Computed values

When PtGeSe [P213] (temperature: 300) is calculated with Boltzmann equation in r²SCAN, the mean lattice thermal conductivity in r2SCAN at 300 K is 17.3 W/(m K).